First-principles data

According to MACE-MPA-0 (machine-learned potential), Zn2Ga2Al3 (C2/m) has a formation energy from the elements of 0.02 eV per atom. At the PET-OMat-S (machine-learned potential) level, Ba₂SeH₂ (P3̄m1) shows a formation energy from the elements of -1.11 eV per atom. At the HSE06 level, BaRh6Si4 (P-6m2) shows a formation energy from the elements of -0.99 eV per atom. At the r2SCAN+SOC level, Al₅Rh₆Hf (Cmmm) (remark: doubtful: it includes the strain energy of another functional's geometry) shows a formation energy from the elements of -1.12 eV per atom. According to AM05, Zn₂CdMg₂S₅ (I4̄m2) (remark: doubtful: it includes the strain energy of another functional's geometry) has a formation energy from the elements of -0.95 eV per atom. According to SevenNet-0 (machine-learned potential), Zn₃Hg₂MgTe₆ (Cm) has a formation energy from the elements of -0.45 eV per atom. According to r2SCAN+SOC, Ti₂La₃N₆ (I4/mmm) (remark: doubtful: it includes the strain energy of another functional's geometry) has a formation energy from the elements of -1.64 eV per atom. According to optB88-vdW, AlPt₂Y (R3̄m) (remark: doubtful: it includes the strain energy of another functional's geometry) has a formation energy from the elements of -1.16 eV per atom. At the optB88-vdW level, HfAgLiBa₂S₅ (P1̄) (remark: doubtful: it includes the strain energy of another functional's geometry) shows a formation energy from the elements of -1.78 eV per atom. At the r2SCAN level, SnGeC5Si (I-4) shows a formation energy from the elements of 0.66 eV per atom. According to r2SCAN, ZrRe2 (P63/mmc) has a formation energy from the elements of -0.43 eV per atom. At the r2SCAN level, Na3Ca3Sb2Bi (P-62m) shows a formation energy from the elements of -0.92 eV per atom.